Calculated properties

Task: estimate the DFT (PBE) result for Ga2 In4 N1 Sb5 (P3m1).
Answer: density of states within about 0.4 eV of the Fermi level 0.142 states/eV per atom

Task: estimate the DFT-LDA result for ordered Hf0.25Zr0.75O2 (Pmm2).
Answer: lattice constant a 3.554 Å, lattice constant b 7.107 Å and lattice constant c 5.104 Å

Task: estimate the DFT (PBE) result for the Co1 Fe2 Ni1(110) surface (P4/mmm) (4.1 Å thick layer).
Answer: work function 4.4 eV

Q: What does MACE-MPA-0 (machine-learned potential) give for a Cr_Ni center (site 3 of 3) in Ni3 Pd3 Rb4 S8 (C2) (on 1 of 6 sublattice sites)?
A: The substitution energy is -0.2 eV.

Task: estimate the r2SCAN+rVV10 result for the Ni1 Pt1 Si2 Ti2(100) surface (Pmn21) (3.7 Å thick layer) (remark: doubtful: it includes the strain energy of another functional's geometry).
Answer: surface energy 2.6 J/m²

Q: What does DFT (PBE) give for the (10-10) surface of K2HgAs (P63/mmc) (9.0 Å film)?
A: The electron affinity is 2.2 eV.

Q: What does PBE+D3(BJ) give for a freestanding sheet of Cu1 O2 Sn1 (P4mm) (3L)?
A: The mean distance to the nearest neighbour is 2.026 Å, the height between the outermost atoms is 10.20 Å and the mean spacing of the layers is 4.325 Å.

Task: estimate the DFT (PBEsol) result for S2 Se3 Te1 Zn6 (Pm).
Answer: calculated widest gap near the Fermi level 0.750 eV and calculated gap between filled and empty levels 0.750 eV

Task: estimate the MACE-MPA-0 (machine-learned potential) result for Ge1 Ni1 Si1 Ti1 (Pmn21) (remark: without LO-TO splitting).
Answer: highest zone-center phonon frequency 312 cm⁻¹

In experiments on SiC (4H, P63mc), the band gap is 3.2 eV (300 K).
Task: estimate the LAK result for carborundum (P3m1).
Answer: calculated widest gap near the Fermi level 2.569 eV and calculated gap between filled and empty levels 2.569 eV

Task: estimate the vdW-DF-C09 result for a Bi_Si center (site 1 of 5) in C5 Ge1 Si5 Sn1 (P3m1) (on 1 of 20 sublattice sites).
Answer: density of states within about 0.4 eV of the Fermi level 0.144 states/eV per atom

Q: What does DFT (PBEsol) give for an Al_Ga center in As1 Ga1 In1 P1 (R3m) (on 1 of 7 sublattice sites)?
A: The lattice constant a is 4.070 Å, the lattice constant c is 20.13 Å, the mean distance from the doped site to its 4 nearest neighbours is 2.449 Å and the change in volume per atom is 0.027 %.